First-principles data

Crystal & System & Functional & Remark & Result \\
\hline
dissociation of adsorbed COOH into adsorbed CO$_2$ and an adsorbed H atom on Si-terminated PtSi(011) (axes b < a < c) & - & RPBE//rev-vdW-DF2 & not checked against measurements & surface reaction energy ΔE, each adsorbate in its own cell -0.50 eV \\
Al(CH$_3$)$_3$Cl(ads) → Al(CH$_3$)$_2$Cl(ads) + CH$_3$(ads) on Rh(211) & - & RPBE//rev-vdW-DF2 & this method puts whole depositions too far uphill; a pose with a barely broken bond is lower & surface reaction energy ΔE, each adsorbate in its own cell -1.66 eV \\
elementary step CHNH* + * → HCN* + H* on C54-TiSi$_2$(111) with Si termination & - & optB88-vdW//rev-vdW-DF2 & not checked against measurements & surface reaction energy ΔE, each adsorbate in its own cell 0.20 eV \\
carbon-depositing step CCHC* → CHC* + C* on the (111) face of nickel & - & optB88-vdW//rev-vdW-DF2 & not checked against measurements & surface reaction energy ΔE, each adsorbate in its own cell 0.25 eV \\
reaction Al(acac)(CH3)2* → Al(acac)(CH3)* + CH3* on Al/Rh-terminated RhAl(110) & acac: acetylacetonate & r2SCAN+rVV10//rev-vdW-DF2 & this method puts whole depositions too far uphill & surface reaction energy ΔE, each adsorbate in its own cell -0.48 eV \\
a-Si$_3$N$_4$ with an areal density of 4.3 per nm² for NH$_2$ and 4.3 per nm² for NH & reaction RuCpEt(CO)2 → Ru(C5H5)Et(CO)* + CO (RuCpEt(CO)2 = dicarbonyl(cyclopentadienyl)(ethyl)ruthenium) at a full inhibitor layer of acetylacetone (enol) (bound by Hacac + NH2* → C5H7O2* + NH3; 3.4 per nm²), less one molecule per cell,, A = 1.16 nm² per cell & optB88-vdW//r2SCAN+rVV10 & not checked against measurements; its edge-sharing tetrahedra may be unusually reactive; one patch of a glass that a learned potential made; the slab has a lower form & E(adsorbed products) − E(separated reactants) 1.88 eV; overall reaction energy, separated reactants to separated products 1.98 eV \\
Mo(NH$_2$)Cl$_2$* → Mo(HCl)(NH)Cl* on the Mo/N-terminated β-Mo$_2$N(001) surface & - & rev-vdW-DF2 & this method puts whole depositions too far uphill & surface reaction energy ΔE, each adsorbate in its own cell 1.73 eV \\
a-SiO$_2$ (4.1 OH/nm²) & reaction [C5H9O2]* + Mo(CO)6 → [C5H9O2]Mo(CO)5* + CO at a full inhibitor layer of pivalic acid (bound by tBuCOOH + OH* → C5H9O2* + H2O; 2.8 per nm²), less one molecule per cell,, A = 1.45 nm² per cell & HSE06-D3(BJ)//r2SCAN+rVV10 & not checked against measurements; one patch of a glass that a learned potential made; the slab has a lower form & E(adsorbed products) − E(separated reactants) 0.28 eV \\
a-HfO$_2$ (6.7 OH/nm²) & reaction O-H* + MoO2Br2 → O-MoOBr2(OH)*, A = 1.19 nm² per cell & ωB97M-V//r2SCAN+rVV10 & not checked against measurements; one patch of a glass that a learned potential made & E(adsorbed products) − E(separated reactants) -1.61 eV \\
bare Cu(111) & reaction CHO2* → H* + CO2 at a full inhibitor layer of HCOOH (bound by HCOOH → CHO2* + ½ H2; 6.7 per nm²), 1.48 nm² cell & optB88-vdW//r2SCAN+rVV10 & r2SCAN+rVV10 missed its lab check on layers' densities and losses; other bonds change too & ΔE$_{rxn}$ to the adsorbed products 0.03 eV; ΔE$_{rxn}$ (separated products) 0.49 eV; product desorption energy 0.46 eV \\
amorphous WO$_3$ with an OH density of 4.1 nm⁻², as a model of native W oxide & reaction OH* + AcOH → OAc* + H2O (AcOH = acetic acid), A = 1.46 nm² per cell & ωB97M-V//r2SCAN+rVV10 & not checked against measurements; one patch of a glass that a learned potential made & overall reaction energy, separated reactants to separated products -0.18 eV \\
step SiN(CH$_3$)$_2$(ad) + H(ad) → HN(CH$_3$)$_2$(ad) + Si(ad) on the Si termination of IrSi(011) in the b < a < c cell setting & - & r2SCAN+rVV10//rev-vdW-DF2 & not checked against measurements & surface reaction energy ΔE, each adsorbate in its own cell -0.10 eV \\
CH$_2$C(C)C(CH$_2$)O(ads) → CH$_2$CO(ads) + CH$_2$CC(ads) on Ru(10-11) & - & r2SCAN+rVV10//rev-vdW-DF2 & not checked against measurements & surface reaction energy ΔE, each adsorbate in its own cell -0.28 eV \\
Al(N(CH$_3$)$_2$)2Cl → Al(N(CH$_3$)$_2$)2 + Cl (all species adsorbed, Al$_3$Ta(110), Al termination) & - & optB88-vdW//rev-vdW-DF2 & this method puts whole depositions too far uphill & surface reaction energy ΔE, each adsorbate in its own cell 0.69 eV \\
4H-SiC(0001) with bilayer-height steps and H termination away from the reaction site & reaction SiHCl(g) → SiHCl* (addition to dangling bonds; the Si atom bridges the two sites) at two neighbouring atoms of a step's edge (bare C and bare C), A = 2.62 nm² per surface cell & ωB97M-V//r2SCAN+rVV10 & not checked against measurements & energy change on going from the separated reactants to the product -3.70 eV \\
reaction Mo((CH3)3CN)2(N(CH3)2)2* → Mo((CH3)3CN)(N(CH3)2)2* + (CH3)3CN* on Mo(110) & - & r2SCAN+rVV10//rev-vdW-DF2 & this method puts whole depositions too far uphill & surface reaction energy ΔE, each adsorbate in its own cell -1.80 eV \\